r2SCAN+D3(BJ) predicts that Pt substituting for Ta (Pt$_\text{Ta}$) (site 1 of 2) in 6R-TaSe$_2$ (substituted fraction x = 1/8) has a mean density of states in a window of roughly ±0.4 eV centred on E$_F$ of 0.498 states/eV per atom.

r2SCAN meta-GGA gives a neutral La monovacancy (V$_\text{La}$) (6-fold site) in La$_5$B$_2$N$_4$O$_2$ [#2] (supercell size: 26 atoms) an average nearest-neighbor outward relaxation at the defect site of 0.226 Å and a displacement d$_{max}$ of the most displaced host atom of 0.318 Å.

HSE06 hybrid DFT predicts that a 2D form of ScTeI has a VBM depth below vacuum of 5.72 eV.

r2SCAN meta-GGA predicts that Ag substituting for Zn (Ag$_\text{Zn}$) (next to 1 W, 5 Zn and 8 Zr) in Zr$_4$WZn$_3$ [#123] (substituted fraction x = 1/12) has a mean density of states in a window of roughly ±0.4 eV centred on E$_F$ of 0.705 states/eV per atom.

WC predicts that CaB$_4$ [#62] has a mean density of states in a window of roughly ±0.4 eV centred on E$_F$ of 0.035 states/eV per atom.

DFT (PBEsol) predicts that In$_3$Ga$_5$Al$_2$P$_6$As$_4$ [#5] (remark: doubtful: it relaxed to a cell whose proportions differ from the given one's by over 8%) has a cell volume per atom of 22.7 Å³ per atom.

r2SCAN meta-GGA gives Pd$_6$Cu$_5$Ge(0 1 0) surface [#65] (film thickness 6.3 Å) a surface energy σ of 1.61 J m⁻².

PET-OMat-S (machine-learned potential) predicts that the (001) surface of CoNi [Pnma] (9.9 Å film) has a surface energy σ of 2.58 J m⁻².